| Crystal | System | Theory | Remark | Zinc-67 isotropic hyperfine constant [MHz] | Smallest-magnitude principal value of the ⁶⁷Zn hyperfine tensor [MHz] | ⁶⁷Zn hyperfine tensor eigenvalue of second-largest magnitude [MHz] | Largest-magnitude principal value of the ⁶⁷Zn hyperfine tensor [MHz] |
|---|---|---|---|---|---|---|---|
| low-density a-InGaZnO₄ (ρ = 4.75 g/cm³) | Zn atom (neighbours O at 1.90, 1.93 and 1.94 Å; H at 1.76 Å; nearest metal Zn at 2.92 Å; 1.76 Å from the defect) at interstitial H (charge 0; as H on metal; nearest metals Zn at 1.8 Å, Zn at 1.8 Å, In at 2.7 Å, Ga at 2.9 Å and In at 3.1 Å) | r²SCAN | a learned potential made the glass; the structure isn't a minimum in HSE06; the isotropic part lacks core polarization; this form is never the stable one in HSE06 | -10.1 | 5.5 | -12.0 | -23.7 |